[r2SCAN] orthorhombic AgAu₂ (Immm, no. 71), Mn as a dilute alloying solute (remark: it replaces Ag): E_sol at the solubility limit = 0.21 eV, volume difference relative to the pure host = -1.5 Å³ per solute atom, solute magnetic moment = 4.4 μ_B